Calculated properties

At the RPBE level, interstitial B at the coincidence interface of tetragonal MoSi2(110) with N-terminated wurtzite AlN(000-1) (A = 0.71 nm² per solute, coincidence lattice of 4:9 surface meshes, azimuthal rotation 0.1°, AlN strained by -2.8% and -3.1%) (remark: not checked against measurements; an idealized interface, with no sites tried inside the AlN) shows a segregation energy from an interstitial site in bulk MoSi2 (negative if bound) (most stable site) of -2.20 eV.